| Formula | Space group | System | Functional | Result |
|---|---|---|---|---|
| HfTa3C2 | C2/m, no. 12 | - | rev-vdW-DF2 | near-Fermi-level density of states (DOS, window half-width ≈ 0.4 eV) 0.506 states/eV per atom |
| Ba4SrCaO6 | C2/m | - | DFT-PBEsol | formation energy per atom -2.7 eV atom⁻¹ |
| Sc2C | P-3m1, no. 164 | Ag dopant on a Sc site, dopant: Ag, 12.5% | DFT-HSE06 | near-Fermi-level density of states (DOS, window half-width ≈ 0.4 eV) 0.245 states/eV per atom |
| MnFeSi | P-62m | (10-10) surface, 21.8 Å film | DFT-PBEsol | work function 4.7 eV |